Simulation summary

| compound | system | functional | remark | activation barrier (from the adsorbed state) [eV] | transition-state energy (relative to the separated reactants) [eV] |
|---|---|---|---|---|---|
| pristine Co(0001) | reaction Ti(NMe2)4 → C8H23N4Ti* + H* (by C-H scission; Ti(NMe2)4 = tetrakis(dimethylamido)titanium), 0.84 nm² supercell | optB88-vdW//r2SCAN+rVV10 | r2SCAN+rVV10 missed its lab check on barriers; crowded by its periodic images | 0.58 | -1.36 |